DFT results

- CsKGa₂S₄ (No. 97): r²SCAN-L hole eff. mass (directional harmonic avg.) 0.836 m0
- Cd₄ZnHgSe₆ (No. 8): r2SCAN hole eff. mass (directional harmonic avg.) 0.183 m0, highest Gamma-point phonon wavenumber of the calculated cell 205.8 cm^-1, Cd₂HgSe₃–Cd₂ZnSe₃ mixing energy (P3m1 endmembers as reference) -1.759 meV atom⁻¹
- MgHgZn₂Se₄ (No. 160): LDA (remark: doubtful: the gap is so narrow that the bands may be inverted) hole eff. mass (directional harmonic avg.) 0.136 m0
- Be₂ZnCdS₄ (No. 7): r2SCAN hole eff. mass (directional harmonic avg.) 0.583 m0
- Ge₂TeS₂ (No. 9): r2SCAN hole eff. mass (directional harmonic avg.) 1.280 m0, GH 4.79 GPa, isotropic Young's modulus in the Voigt–Reuss–Hill (VRH) scheme 11.86 GPa, polycrystalline Poisson's ratio ν (Hill average) 0.237, longitudinal wave speed cL in a polycrystal 2.101 km s⁻¹, aggregate shear-wave velocity VS 1.233 km s⁻¹
- CsHSe₃ (No. 4): PBEsol hole eff. mass (directional harmonic avg.) 2.105 m0, GH 4.69 GPa, isotropic Young's modulus in the Voigt–Reuss–Hill (VRH) scheme 12.17 GPa, polycrystalline Poisson's ratio ν (Hill average) 0.298, longitudinal wave speed cL in a polycrystal 1.991 km s⁻¹
- Mg2Pb3S3Se2 (R-3m): LDA hole eff. mass (directional harmonic avg.) 0.232 m0
- Ba₄Po₃Te (No. 221): LDA (VWN) hole eff. mass (directional harmonic avg.) 0.307 m0
- HfTeH2 (R3m): r²SCAN+SOC hole eff. mass (directional harmonic avg.) 0.248 m0
- Cs₂Hg₂Br₂ICl₃ (No. 6): PBEsol+D3 (remark: doubtful) hole eff. mass (directional harmonic avg.) 1.607 m0
- CaZn₃S₂Se₂ (No. 160): LDA hole eff. mass (directional harmonic avg.) 0.574 m0
- Ba₂MgSe₂Cl₂ (No. 139): PBEsol hole eff. mass (directional harmonic avg.) 0.699 m0, GH 12.18 GPa, isotropic Young's modulus in the Voigt–Reuss–Hill (VRH) scheme 32.94 GPa, c11 70.69 GPa, c12 15.18 GPa
- RbNaCd₂P₂ (No. 99): r²SCAN+D4 (remark: doubtful) hole eff. mass (directional harmonic avg.) 0.548 m0
- CsAg₃Se₂ (No. 164): PBEsol hole eff. mass (directional harmonic avg.) 0.514 m0, GH 7.57 GPa, isotropic Young's modulus in the Voigt–Reuss–Hill (VRH) scheme 18.88 GPa, c11 34.04 GPa, c12 11.34 GPa
- RbBrCl₂ (No. 194): r2SCAN (remark: doubtful) hole eff. mass (directional harmonic avg.) 2.476 m0
- Mg₃BeS₄ (No. 166): LDA (remark: doubtful) hole eff. mass (directional harmonic avg.) 0.543 m0